* S2 Se4 Sn3 (Cm, #8): rev-vdW-DF2 mixing enthalpy with respect to R-3m SnS2 and R-3m SnSe2 7.372 meV atom⁻¹
* S1 Se11 Sn6 (Cm, #8): r2SCAN+D3(BJ) mixing enthalpy with respect to R-3m SnS2 and R-3m SnSe2 2.800 meV atom⁻¹